Calculations on HgSnSe [P3m1] with LDA yield an elastic stiffness coefficient c44 of 23.21 GPa, a Poisson's ratio (Hill) of 0.317, a longitudinal wave velocity of the polycrystalline aggregate of 2.663 km s⁻¹, a transverse elastic wave velocity in the polycrystal of 1.378 km s⁻¹ and a θD from the mean sound velocity of 156.8 K.
With r²SCAN, we obtain for La2S3 [P-3m1] a static dielectric constant ε0 of 18.7. Measurements on La2S3 (phase not stated) find a static permittivity of 19.6 (at 1 kHz).
Calculations on TiCo4Al3 [I4/mmm] with PET-OMat-S (machine-learned potential) yield an elastic stiffness coefficient c44 of 120.6 GPa, a Poisson's ratio (Hill) of 0.311, a longitudinal wave velocity of the polycrystalline aggregate of 6.649 km s⁻¹, a transverse elastic wave velocity in the polycrystal of 3.483 km s⁻¹ and a θD from the mean sound velocity of 507.2 K.
Calculations on TaFe2Rh [I4/mmm] with HSEsol (remark: doubtful: it relaxed to a cell whose proportions differ from the given one's by over 8%) yield a lowest Γ-point phonon frequency excluding acoustic modes (imaginary reported as negative) of 120.6 cm⁻¹.